{"compound": "Ta3B4", "space_group": "Immm, No. 71", "method": "r2SCAN", "remark": "without LO-TO splitting", "highest zone-center phonon frequency [cm-1]": 775}
{"compound": "Fe2CoSi", "space_group": "F-43m, No. 216", "system": "constrained to the Fe2CoGe lattice", "method": "revTPSS", "calculated band gap [eV]": 0.00}
{"compound": "SrSbNO2", "space_group": "Ima2, No. 46", "method": "r2SCAN", "remark": "without LO-TO splitting", "highest zone-center phonon frequency [cm-1]": 885}
{"compound": "ZrS3", "space_group": "P21/m", "system": "-3% uniaxial strain along [010]", "method": "HSE06+D3(BJ)", "lowest optical phonon at the zone centre (negative if imaginary) [cm⁻¹]": 87.29}
{"compound": "Sr2CuZnO4", "space_group": "P4/mmm, No. 123", "method": "HSE06", "volume [Å³/atom]": 16.1}
{"compound": "CaPd2P4", "space_group": "I4/mmm, No. 139", "method": "PBEsol+DMFT", "largest lasting moment of a d shell in the paramagnet [μB]": 0.018, "largest instantaneous moment of a d shell [μB]": 0.714, "mass enhancement of the quasiparticles": 1.014}
{"compound": "MgCd2SnO4", "space_group": "R3m, No. 160", "system": "constrained to the MgCd2ZnO4 lattice", "method": "LDA", "density of states within about 0.2 eV of the Fermi level [states/eV per atom]": 0.169}
{"compound": "Si2SeO3", "space_group": "C2, No. 5", "method": "PBEsol", "mean electronic relative permittivity": 3.119, "long-wavelength refractive index (mean over directions)": 1.766}